DFT results

Within r²SCAN+rVV10, cluster of 2 Ir atoms on Al(111) (lowest-energy configuration found, surface reaction allowed) (remark: it reacts with the surface, and a lower structure may well be missing) is found to have a closest Ir···Ir contact within the cluster of 3.11 Å and an E_adh (vs. isolated cluster at its as-adsorbed geometry, positive if bound) of 16.00 eV.